Computed values

W3ReS6Se2 (Cm), nanosheet, 2-layer stack
functional: WC
remark: doubtful
work function φ: 4.19 eV

tantalum disulfide (TaS2) (R-3m), nanosheet, 4-layer stack
functional: r2SCAN+D3(BJ)
mean nearest-neighbour (NN) spacing: 2.465 Å
vertical distance between the top and bottom atoms: 21.09 Å
average interlayer spacing: 6.018 Å

AgCuSn (100) (I4/mmm), t_film = 6.2 Å
functional: PBEsol
remark: doubtful: the cells may differ in a second way, such as a distortion that only some of them made, so their differences needn't come from the stated change
work function φ: 4.43 eV

Zn4S2SeTe (Cm), (010) surface, 8.1 Å film
functional: LDA
E_vac − E_CBM: 3.87 eV